With HSE06, we obtain for HfScP2 [R-3m, #166] a computed band-gap energy of 0.00 eV.
Calculations on C8H12N4 [P-1, #2] (at a pressure of 0.5 GPa) with HSE06+D3(BJ) yield a computed band-gap energy of 4.79 eV.
With HSE06, we obtain for Sr3CaNi4O8 [Pm] a computed band-gap energy of 2.37 eV.
With HSE06, we obtain for Zr3Ga3Al2 [Pmmm] (+1.5% biaxial strain in the (100) plane, other dimensions held) a computed band-gap energy of 0.00 eV.
With HSE06, we obtain for TaW4MoAs6 [P3m1] (+1.6% uniaxial strain along [0001]) a computed band-gap energy of 0.00 eV.
Calculations on BaNa2GeSSe3 [P1] with evGW0@r2SCAN yield a computed band-gap energy of 3.66 eV.
Calculations on AsCl5 [C2/m, #12] (at a pressure of 0.5 GPa) with r2SCANh yield a computed band-gap energy of 2.22 eV.
With HSE06, we obtain for ZrNb2Ba3O9 [P-3m1, #164] a computed band-gap energy of 0.00 eV.
With HSE06, we obtain for In4Ga2N3As3 [P3m1] (+2.25% biaxial strain in the (0001) plane, other dimensions held) a computed band-gap energy of 0.00 eV.
Calculations on Al2Co6Ni3Ir [P3m1, #156] with PBEsol+SOC yield a computed band-gap energy of 0.00 eV.
Calculations on V2PtS2Se4 [C2/m, #12] with HSE06+D3(BJ) yield a computed band-gap energy of 0.00 eV.
With HSE12s, we obtain for Ag2HgSiSe3Te [Cm] (+1.5% biaxial strain in the (010) plane) a computed band-gap energy of 0.77 eV.
Calculations on AlSnF5 [Immm, #71] with HSE06 yield a computed band-gap energy of 4.96 eV.
Calculations on NiPd3Mn4 [I4/mmm, #139] with HSE06 yield a computed band-gap energy of 0.00 eV.
Calculations on SrBa3Au4 [P3m1] (on the lattice of SrCa3Au4) with LAK yield a computed band-gap energy of 0.00 eV.
Calculations on FeSbSe [P21/c] (-2.4% biaxial strain in the (001) plane) with HSE06 yield a computed band-gap energy of 1.27 eV.
Calculations on C6H11NO2 [Pna2_1, #33] with LDA yield a computed band-gap energy of 4.64 eV.
Calculations on HfAg2S2Se [C2/m, #12] with r2SCAN yield a computed band-gap energy of 1.30 eV.
With HSE03, we obtain for CoTaTe5 [Cmcm, #63] a computed band-gap energy of 0.00 eV.
With AM05, we obtain for Hf6ZnBi2 [P-62m] a computed band-gap energy of 0.00 eV.
With HSEsol, we obtain for RhPt8 [I4/mmm] (-1.5% uniaxial strain along [001]) a computed band-gap energy of 0.00 eV.
Calculations on CuAuO [P2_1/m, #11] (ε_biax = -0.5% in the (100) plane) with HSE06 yield a computed band-gap energy of 1.48 eV.
With GW (G0W0@r2SCAN), we obtain for MgLiCuSiSTe3 [P1] a computed band-gap energy of 2.07 eV.
Calculations on Ni9Nb4Ti2 [C2/m, #12] with r2SCAN+rVV10 yield a computed band-gap energy of 0.00 eV.
Calculations on TiWSr2O6 [C2/m, #12] (-2.4% [100] uniaxial strain) with r2SCAN-L yield a computed band-gap energy of 0.00 eV.
With HSEsol, we obtain for IrLaMgGe2 [I-4m2, #119] (+1.2% [001] uniaxial strain) a computed band-gap energy of 0.00 eV.
Calculations on wurtzite-stannite SnHgAg2Se4 (+1% [010] uniaxial strain) with SOGGA yield a computed band-gap energy of 0.00 eV.
Calculations on In5CoY [P4/mmm, #123] (+0.8% [001] uniaxial strain) with r2SCAN yield a computed band-gap energy of 0.00 eV.
With HSE06, we obtain for Ca3Au2Mg2Sb4 [P-3m1] a computed band-gap energy of 0.00 eV.
In experiments on As2O3 (phase not stated), the band gap is 4.0 eV (approximate value). Calculations on As2O3 [P6_3mc, #186] with M08-HX yield a computed band-gap energy of 5.23 eV.
With PBEsol, we obtain for BeSiN2 [P3m1, #156] a computed band-gap energy of 2.71 eV.
Calculations on TeAsI [Pm] (Pm order with 67% unlike pairs) with MS1 yield a computed band-gap energy of 0.72 eV.